According to r2SCAN, the (110) surface of L12 FePd3 (space group Pm-3m) (ending in half a plane of FePd over 2 Pd) has a magnetization integrated within the sphere around each topmost Fe atom of 3.52 μB and a magnetization integrated within the sphere around each topmost Pd atom of 0.31 μB.
According to r2SCAN, the (100) surface of VO2(B) (space group C2/m) (ending in O over V and 2 O) has a magnetization integrated within the sphere around each topmost V atom of 0.74 μB.